Compound  Case  Method  Remark  ¹⁷O quadrupole coupling constant (C_Q) [MHz]
InGaZnO4 (amorphous, quench rate = 270 K/ps)  O atom (bonded to 2 In, 1 Ga and 1 Zn; 2.51 Å from the defect) at interstitial H (charge -1; as a hydroxyl; nearest metals Ga at 2.4 Å, In at 2.6 Å, In at 2.6 Å, Zn at 3.0 Å and Ga at 3.2 Å)  LAK on r²SCAN geometries  such values missed their lab check; a learned potential made the glass; it may ionize in a larger cell; metals trap two of the electrons, and in HSE06 such forms are almost never as stable as charge +1; includes a lasting rearrangement of the glass; the sign means little, as η is near 1  2.79